{"formula": "monoclinic YTa₃O₉", "sg": "P2₁/m", "case": "holes", "xc": "r²SCAN with spin–orbit coupling", "(PF/τ)_max (300 K) [×10¹⁰ W/(m K² s)]": 23, "(PF/τ)_max (600 K) [×10¹⁰ W/(m K² s)]": 28, "(PF/τ)_max (900 K) [×10¹⁰ W/(m K² s)]": 26}
{"formula": "triclinic Li₄MoO₅", "sg": "P1̄", "case": "electrons", "xc": "r²SCAN with spin–orbit coupling", "(PF/τ)_max (300 K) [×10¹⁰ W/(m K² s)]": 14, "(PF/τ)_max (600 K) [×10¹⁰ W/(m K² s)]": 16, "(PF/τ)_max (900 K) [×10¹⁰ W/(m K² s)]": 15}
{"formula": "B1 AlN", "case": "electrons", "xc": "r²SCAN with spin–orbit coupling", "(PF/τ)_max (300 K) [×10¹⁰ W/(m K² s)]": 8.0, "(PF/τ)_max (600 K) [×10¹⁰ W/(m K² s)]": 26, "(PF/τ)_max (900 K) [×10¹⁰ W/(m K² s)]": 58}
{"formula": "Dion–Jacobson layered perovskite RbCa₂Nb₃O₁₀", "case": "holes", "xc": "r²SCAN with spin–orbit coupling", "(PF/τ)_max (300 K) [×10¹⁰ W/(m K² s)]": 18, "(PF/τ)_max (600 K) [×10¹⁰ W/(m K² s)]": 29, "(PF/τ)_max (900 K) [×10¹⁰ W/(m K² s)]": 35}
{"formula": "orthorhombic YTeO₃(NO₃)", "sg": "Cmce", "case": "electrons", "xc": "r²SCAN with spin–orbit coupling", "remark": "The electrons are so heavy that they may hop rather than move in bands, which the calculation assumes", "(PF/τ)_max (300 K) [×10¹⁰ W/(m K² s)]": 5.1, "(PF/τ)_max (600 K) [×10¹⁰ W/(m K² s)]": 5.0, "(PF/τ)_max (900 K) [×10¹⁰ W/(m K² s)]": 4.7}
{"formula": "delta-TaON", "case": "electrons", "xc": "r²SCAN with spin–orbit coupling", "(PF/τ)_max (300 K) [×10¹⁰ W/(m K² s)]": 4.3, "(PF/τ)_max (600 K) [×10¹⁰ W/(m K² s)]": 12, "(PF/τ)_max (900 K) [×10¹⁰ W/(m K² s)]": 20}
{"formula": "FeSi-type RhGe", "case": "electrons", "xc": "r²SCAN with spin–orbit coupling", "remark": "The undoped crystal's own electrons and holes change the coefficient by 10 μV/K or more up to 10²¹ per cm³ at 300 K, up to 10²¹ at 600 K and up to 10²¹ at 900 K, and the second set's often at heavier doping and lower temperature too. Those values, of which some even have their sign reversed, hang on the overlap, and on giving electrons and holes the same relaxation time. HSE06 gives these bands no gap", "(PF/τ)_max (300 K) [×10¹⁰ W/(m K² s)]": 0.84, "(PF/τ)_max (600 K) [×10¹⁰ W/(m K² s)]": 2.6, "(PF/τ)_max (900 K) [×10¹⁰ W/(m K² s)]": 5.3}
{"formula": "CsSmO2", "sg": "P63/mmc", "case": "holes", "xc": "HSE06", "(PF/τ)_max (300 K) [×10¹⁰ W/(m K² s)]": 20, "(PF/τ)_max (600 K) [×10¹⁰ W/(m K² s)]": 36, "(PF/τ)_max (900 K) [×10¹⁰ W/(m K² s)]": 42}
{"formula": "tetragonal Ca₂GeB₂O₇", "sg": "P4̄2₁m", "case": "electrons", "xc": "r²SCAN with spin–orbit coupling", "(PF/τ)_max (300 K) [×10¹⁰ W/(m K² s)]": 3.3, "(PF/τ)_max (600 K) [×10¹⁰ W/(m K² s)]": 9.1, "(PF/τ)_max (900 K) [×10¹⁰ W/(m K² s)]": 16}
{"formula": "triclinic C₄H₅ON₂I", "sg": "P1̄", "case": "electrons", "xc": "HSE06 with spin–orbit coupling", "(PF/τ)_max (300 K) [×10¹⁰ W/(m K² s)]": 14, "(PF/τ)_max (600 K) [×10¹⁰ W/(m K² s)]": 25, "(PF/τ)_max (900 K) [×10¹⁰ W/(m K² s)]": 31}
{"formula": "BaGeTeO6", "sg": "P-6c2", "case": "electrons", "xc": "r²SCAN with spin–orbit coupling", "(PF/τ)_max (300 K) [×10¹⁰ W/(m K² s)]": 2.9, "(PF/τ)_max (600 K) [×10¹⁰ W/(m K² s)]": 8.4, "(PF/τ)_max (900 K) [×10¹⁰ W/(m K² s)]": 14}
{"formula": "CoP2", "sg": "P21/c", "case": "electrons", "xc": "HSE06 with spin–orbit coupling", "(PF/τ)_max (300 K) [×10¹⁰ W/(m K² s)]": 44, "(PF/τ)_max (600 K) [×10¹⁰ W/(m K² s)]": 84, "(PF/τ)_max (900 K) [×10¹⁰ W/(m K² s)]": 120}